Computed values

Crystal	System	Functional	Remark	r(C-Sc) at the TS, bond formed [Å]	r(Al-F) at the TS, bond formed [Å]	Al-C separation at the saddle point (bond broken in the reaction) [Å]	F-Sc separation at the saddle point (bond broken in the reaction) [Å]	Lower bound on the imaginary-mode wavenumber of the transition state [cm⁻¹]
ScF3(100) at its fivefold site	ligand transfer F* + AlCl(CH3)2 → CH3* + AlFCl(CH3), which hands CH3 to a top Sc atom (originally bonded to 5 F; already with 1 CH3 in place of as many F), 1.62 nm² cell	r2SCAN+rVV10	other bonds change too	2.21	1.82	3.02	2.48	92